Simulation summary

* BiPdS (100) surface (P213): r²SCAN+rVV10 (remark: on (100), C next to Pd, O to S) energy barrier for dissociative chemisorption of CO2(g) with the chosen functional 2.063 eV, activation barrier Ea for CO2(ads) dissociation with the exchange-correlation functional employed 2.35 eV, transition-state energy for CO2 dissociation with the trial's functional 2.04 eV, final-state energy EFS for CO2 dissociation onto adjacent sites, with this calculation's XC functional 1.84 eV